First-principles data

formula & case & method & remark & thermochemical threshold at 0 K [eV] \\
\hline
electron-induced dipolar dissociation of gaseous CF$_{3}$CF$_{2}$CHF$_{2}$ into F⁻ and CHF$_{2}$CFCF$_{3}$⁺ & parent molecule: 1,1,1,2,2,3,3-heptafluoropropane & PBE0-D3(BJ)//ωB97X-D3(BJ) & not checked against measurements & 11.34 \\